Simulation summary

Ni single atom on pristine 1H-phase WSe2 monolayer, free-standing by RPBE on r²SCAN+rVV10 geometries (remark: not checked against measurements) → cross-layer diffusion barrier starting at the landing site 1.76 eV
BH3 adsorbate on a fluorinated α-Al2O3(0001) slab, 15.3 bridging F atoms/nm², molecular adsorbate, areal density 0.73 nm⁻² by HSE06-D3//r²SCAN+rVV10 (remark: not checked against measurements; counts from the monomer, though the vapour can be largely dimers) → adsorption energy (negative if bound) -0.21 eV
low-density amorphous InGaZnO4 (5.24 g/cm³), Ga atom (bonded to 4 O; 3.94 Å from the defect) at interstitial H (charge -1; as a hydroxyl; nearest metals Zn at 2.4 Å, Zn at 2.4 Å, Ga at 2.7 Å, In at 3.0 Å and Zn at 3.4 Å) by LAK on r²SCAN geometries (remark: such values missed their lab check; a learned potential made the glass; metals trap two of the electrons, and in HSE06 such forms are almost never as stable as charge +1; includes a lasting rearrangement of the glass; the sign means little, as η is near 1) → ⁷¹Ga quadrupole coupling C_Q (eQV_zz/h) -19.5 MHz
an isolated pair of neutral Ca and Ba atoms, lowest electronic state found, classical scattering by the repulsive part of the potential, Ca striking Ba at rest, by laboratory energy by scalar-relativistic r²SCAN (remark: not checked against measurements) → Sn at 129 eV 230 eV Å², Sn at 388 eV 404 eV Å²
bare W(110) versus amorphous Si3N4 with surface densities of 4.3 nm⁻² NH2 and 4.3 nm⁻² NH, initial uptake of dichlorobis(cyclopentadienyl)hafnium after the inhibitor aniline (100 Pa; a full layer wherever it stays), precursor pressure at the surface 10 Pa by transition-state theory on r²SCAN+rVV10 (no better than guessing on published processes) (remark: this method missed its lab check on sticking probabilities; first steps on ideal surfaces, not a film's selectivity; one patch of a glass that a learned potential made; the reference surface relaxed to a lower form; the slab has a lower form; this approach missed its lab check on selectivity; uptake on W(110) may be too high) → log10 of the W(110)/Si3N4 uptake rate ratio at 150 °C 8.2, log10 of the W(110)/Si3N4 uptake rate ratio at 250 °C 6.9, log10 of the W(110)/Si3N4 uptake rate ratio at 350 °C 5.8
WF2⁻ formation by gas-phase elimination of atomic Cl from WF2Cl⁻ by ωB97M-V//ωB97X-D3(BJ) (remark: not checked against measurements; a ground state's spin is unsure) → D(0 K) 4.22 eV
low quartz (SiO2), technetium dopant on a silicon site, ground-state structure at each charge state q by DD-r²SCAN (remark: the spin is unsure; the supercell may bias an open shell's anisotropy; not checked against measurements) → minimum principal component of the elastic dipole tensor for q = 0 (positive = expansive) 0.7 eV, intermediate eigenvalue of the elastic dipole tensor in charge state 0 (positive for lattice expansion) 2.2 eV, largest principal value of the elastic dipole tensor in charge state 0 (positive for lattice expansion) 5.3 eV
bare Ru(0001) slab, benzenethiol adsorbed, in-plane cell area 1.01 nm² by r²SCAN+rVV10 → molecular adsorption energy (negative if bound) -3.65 eV